Simulation summary

## IrPSe (Pca21)
HSE06+D3 results
calculated band gap: 2.09 eV

## Cs₂PbBiAs (C2/m)
r²SCAN results
density: 5.36 g/cm³
cohesive energy: 2.28 eV/atom

## Rb₃NiO₂ (P3₁21)
r²SCAN results
magnetic moment: 0.00 μB per atom

## NiIn2GaO6 (Amm2)
r2SCAN+U results
volume: 11.4 Å³ per atom

## VMnFe₄Si₂ (I4₁/amd)
GGA-PBE results
volume: 11.0 Å³ per atom

## Mg₄Au (P2₁3)
r²SCAN results
formation energy: -0.32 eV per atom

## Mg₃Au (I4/mmm)
GGA-PBEsol results
formation energy: -0.33 eV per atom

## Ba₄MgO₅ (P4/nmm)
r²SCAN results
magnetic moment: 0.00 μB per atom

## Tc₃Al (Fm3̄m)
r²SCAN results
density: 9.43 g/cm³
energy above competing phases: 174 meV/atom
cohesive energy: 5.76 eV/atom
states at Fermi level: 0.98 per eV per atom

## Na₃BAs₂ (Ibam)
r²SCAN results
formation energy: -0.28 eV per atom

## Na₂WTcO₆ (Fm3̄m)
r2SCAN+U results
calculated band gap: 0.00 eV

## RbCr(SeO4)2 (P-3)
r²SCAN results
magnetic moment: 0.00 μB per atom